{"compound": "gaseous Ni(CO)3(NMe3)⁻", "system": "doublet, in loosely held pieces, anion of: tricarbonyl(trimethylamine)nickel", "method": "ωB97X-D3(BJ)", "zero-point energy correction [eV]": 3.929}
{"compound": "gaseous VMe4⁺", "system": "singlet, cation of: tetramethylvanadium", "method": "ωB97X-D3(BJ)", "zero-point energy correction [eV]": 3.778}